Computed values

* RuF* + H* -> Ru* + HF* on ruthenium(0001): rev-vdW-DF2 (remark: the saddle is only one stage's, and another may be higher; DFT didn't follow the whole path) ruthenium-fluorine distance in the activated complex (bond being broken) 2.10 Å, F-H separation at the saddle point for the nascent bond 1.29 Å, transition-state imaginary-mode wavenumber with immobile slab atoms, sign dropped 1145 cm-1, Bader charge on the adsorbate in the transition state (net) -0.11 e, ZPVE correction to the forward barrier height -0.09 eV
* RuF4* → RuF3* + F* on I-precovered, Al-terminated RuAl(100) (4.7 I/nm²), 1.07 nm² of surface per periodic cell: rev-vdW-DF2 (remark: the layer rearranges into a higher form than its reference, and a lower one may exist) ruthenium-fluorine distance in the activated complex (bond being broken) 2.71 Å, transition-state imaginary-mode wavenumber with immobile slab atoms, sign dropped 107 cm-1, Bader charge on the adsorbate in the transition state (net) -3.06 e, ZPVE correction to the forward barrier height -0.04 eV
* dissociation of adsorbed RuF4 into adsorbed RuF3 and adsorbed F on the Ru/Si-terminated (110) surface of CsCl-type RuSi: rev-vdW-DF2 (remark: the barrier may be too low, as DFT didn't follow the whole path; the barrier may be far too high, as the path may not begin at the reactant's lowest pose) ruthenium-fluorine distance in the activated complex (bond being broken) 2.73 Å, transition-state imaginary-mode wavenumber with immobile slab atoms, sign dropped 58 cm-1, Bader charge on the adsorbate in the transition state (net) -2.08 e, ZPVE correction to the forward barrier height -0.02 eV